Computed values

Hf2ZrCN2 (P3m1, trigonal) (+3% axial strain along [11-20] at fixed cross-section) was studied in r²SCAN, where its electronic DOS in a window of about ±0.2 eV centered on the Fermi energy equals 0.262 states/eV per atom, its elastic strain energy equals 15.73 meV per atom and its applied uniaxial stress (σ > 0 for tension) equals 13.47 GPa.
Within HSE06, Zn3Al (C2/m, monoclinic) (+1% (010) biaxial strain) is found to have an electronic DOS in a window of about ±0.2 eV centered on the Fermi energy of 0.266 states/eV per atom and an average Fermi velocity of 14.52 10⁵ m/s.
HfMoS3Te (P3m1, trigonal) (at p = 0.5 GPa) was studied in r2SCAN+D3(BJ), where its electronic DOS in a window of about ±0.2 eV centered on the Fermi energy equals 0.531 states/eV per atom.
Zr2MgAl (Cmmm, orthorhombic) was studied in N12-SX, where its electronic DOS in a window of about ±0.2 eV centered on the Fermi energy equals 0.498 states/eV per atom.
Within PBEsol, B20 PtAl (P213) (+0.75% shear strain between [110] and [001]) is found to have an electronic DOS in a window of about ±0.2 eV centered on the Fermi energy of 0.202 states/eV per atom, an elastic strain energy of 0.200 meV per atom and a shear stress component of 0.589 GPa.
Within HSE06, ZrRuRhGa (F-43m) (+2.25% shear strain between [110] and [001]) is found to have an electronic DOS in a window of about ±0.2 eV centered on the Fermi energy of 0.037 states/eV per atom, an elastic strain energy of 2.813 meV per atom and a shear stress component of 2.619 GPa.
Within rev-vdW-DF2, In3AuSb4 (I-42m, tetragonal) is found to have an electronic DOS in a window of about ±0.2 eV centered on the Fermi energy of 0.517 states/eV per atom.
Within r²SCAN, Tl2Au2Se3S (Amm2) (+1.2% uniaxial strain along [010]) is found to have an electronic DOS in a window of about ±0.2 eV centered on the Fermi energy of 0.046 states/eV per atom, an elastic strain energy of 0.315 meV per atom and an applied uniaxial stress (σ > 0 for tension) of 0.316 GPa.
Ti2MoAl5 (Pmmm, orthorhombic) was studied in PBEsol, where its electronic DOS in a window of about ±0.2 eV centered on the Fermi energy equals 0.642 states/eV per atom, its polycrystalline shear modulus in the Voigt-Reuss-Hill approximation equals 72.75 GPa, its VRH Young's modulus equals 183.8 GPa, its VRH Poisson's ratio equals 0.264, its longitudinal sound speed in the polycrystalline material equals 7.160 km s⁻¹ and its vt (polycrystal) equals 4.057 km s⁻¹.
Within r²SCAN, MgLaZn2Cd (I-4m2) (on the lattice of MgLaZn2In) is found to have an electronic DOS in a window of about ±0.2 eV centered on the Fermi energy of 0.785 states/eV per atom, an isotropically averaged Drude plasma energy of 4.867 eV, a basal-plane Drude plasma energy ħω_p of 5.008 eV, a Drude plasma energy ħω_p along the c axis of 4.573 eV, a ⟨ρλ⟩ (orientational average) of 11.23 10⁻¹⁶ Ω m² and an in-plane ρλ product of 10.26 10⁻¹⁶ Ω m².
TaNbPt (Fmmm, orthorhombic) (at the lattice parameters of TaNbCo) was studied in PBEsol, where its electronic DOS in a window of about ±0.2 eV centered on the Fermi energy equals 0.831 states/eV per atom, its isotropically averaged Drude plasma energy equals 4.007 eV and its ⟨ρλ⟩ (orientational average) equals 10.88 10⁻¹⁶ Ω m².
Within r²SCAN, Ti2GaN (R-3m, rhombohedral) (+1.5% shear, axes [1-100] and [0001]) is found to have an electronic DOS in a window of about ±0.2 eV centered on the Fermi energy of 0.406 states/eV per atom, an average Fermi velocity of 3.551 10⁵ m/s, an elastic strain energy of 0.930 meV per atom and a shear stress component of 1.552 GPa.
MoRh3Al2 (P4/mmm, tetragonal) was studied in rSCAN, where its electronic DOS in a window of about ±0.2 eV centered on the Fermi energy equals 0.358 states/eV per atom.
Co2AlSi (P4/mmm, tetragonal) was studied in LAK, where its electronic DOS in a window of about ±0.2 eV centered on the Fermi energy equals 0.249 states/eV per atom, its average Fermi velocity equals 6.723 10⁵ m/s, its DOS spin polarization near EF equals 47.94 % and its maximum local spin moment equals 0.779 Bohr magnetons.
Within mBEEF, HfTiSi (P4/nmm) is found to have an electronic DOS in a window of about ±0.2 eV centered on the Fermi energy of 0.778 states/eV per atom.
CoCuAl (I4mm, tetragonal) (uniaxial strain ∥ [110]: -3.6%) was studied in WC, where its electronic DOS in a window of about ±0.2 eV centered on the Fermi energy equals 0.550 states/eV per atom and its average Fermi velocity equals 3.538 10⁵ m/s.